First-principles data

DFT-r2SCAN gives BaLaPd₂P₂ in P3̄m1, #164 (remark: metallic, and in good metals electrons carry most of the heat) a Wiedemann–Franz electronic thermal conductivity at 300 K of 30 W/mK, a B/G ratio of 2.22, a P-wave velocity VP of 4.57 km/s, a transverse elastic wave velocity vt of 2.42 km/s, a Debye-averaged speed of sound of 2.71 km/s, a T_Debye of 285 K and a minimum lattice thermal conductivity of 0.65 W/mK. DFT-r2SCAN predicts that LiAg₂VO₄ in I4̄, #82 has an electron effective mass of 0.78 m_0. DFT-r2SCAN gives NdPtAl in Pnma, #62 a cell volume per atom of 20.9 Å³/atom. DFT-r2SCAN predicts that Li₂CdP₄O₁₂ in Pnma, #62 has a DOS effective mass md* of the conduction band of 0.59 m_0, a 300 K effective density of conduction-band states NC of 1.1e+19 cm⁻³, an E_CB2 − E_CB1 of 0.87 eV, a mh* of 10 m_0, a mdh* of 8.6 m_0 and an effective DOS Nv (T = 300 K) of 6.3e+20 cm⁻³. DFT-r2SCAN gives Y₂ScIn in Imm2, #44 a L* (CIELAB colour) of 78, a CIELAB a* (+ red, − green) of -4, a yellowness (b*) of 4 and a chroma (C*ab) of 6. DFT-r2SCAN predicts that MgPdPt in P63/mmc has a closest Mg–Pd contact distance of 2.56 angstrom and a distance between nearest platinum atoms of 2.70 angstrom. DFT-r2SCAN gives Li₄Ca₂ThAs₄ in Immm, #71 a ΔE_hull of 22 meV/atom, an E_coh of 3.74 eV/atom, a calculated density of 4.72 g/cm3 and an E_form (SOC) of -1.201 eV/atom. DFT-r2SCAN gives Pd₅Cu₂Ag₅ in C2/m, #12 an average atomic basin volume of palladium from Bader analysis of 16.3 Å3, an average atomic basin volume of copper from Bader analysis of 12.1 Å3 and an average atomic basin volume of silver from Bader analysis of 15.6 Å3. DFT-r2SCAN predicts that ScNiPdAl in F4̄3m, #216 has a cell volume per atom of 14.8 Å³/atom. DFT-r2SCAN gives ScTi2Pt2In3 in Amm2 an imaginary part of the dielectric constant due to interband transitions at 0.5 eV of 48, an imaginary part of the dielectric constant due to interband transitions at 0.75 eV of 42, an imaginary part of the dielectric constant due to interband transitions at 1 eV of 44, an imaginary part of the dielectric constant due to interband transitions at 1.25 eV of 42, an imaginary part of the dielectric constant due to interband transitions at 1.5 eV of 32 and an imaginary part of the dielectric constant due to interband transitions at 2 eV of 24. DFT-r2SCAN gives Cs₂RbYF₆ in P1̄, #2 an energy spacing of the two uppermost valence bands of 0.00 eV. DFT-r2SCAN predicts that Ca2CuZn4Si3 in P-4m2 has a bare plasma frequency ωpl of 4.54 eV, a Fermi velocity vF (rms) of 7.39 ×10⁵ m/s, an interconnect figure of merit ρλ of 18.8 ×10⁻¹⁶ Ω m², an ωp,min of 2.67 eV, a max. plasma freq. of 5.23 eV and a ρλ product along the best axis of 14.4 ×10⁻¹⁶ Ω m².